trigonal TiMoS3Se (P3m1, no. 156)
functional: optB88-vdW
D(E) averaged from about 0.2 eV below to about 0.2 eV above EF: 0.409 states/eV per atom

monoclinic Cu3Sn4 (C2/m, no. 12), +3.38% shear deformation between [100] and [010]
functional: PBEsol
D(E) averaged from about 0.2 eV below to about 0.2 eV above EF: 0.352 states/eV per atom
energy relative to the unstrained structure: 2.448 meV/atom
shearing stress: 1.126 GPa